We ran LAK on r²SCAN geometries on an O atom (bonded to 2 In and 1 Ga; 2.92 Å from the defect) at an O vacancy holding one H (charge -1; as H on metal; the missing O was bonded to 2 Ga and 2 Zn; nearest metals Ga at 1.8 Å, Zn at 2.5 Å, Ga at 2.9 Å, In at 3.3 Å and Zn at 3.5 Å) in a-InGaZnO4 (low density, 5.24 g/cc) (remark: such values missed their lab check; a learned potential made the glass; it may ionize in a larger cell; metals trap two of the electrons, and in HSE06 such forms are almost never as stable as charge +1; includes a lasting rearrangement of the glass; the sign means little, as η is near 1) and found that its quadrupole coupling C_Q of ¹⁷O is -3.51 MHz.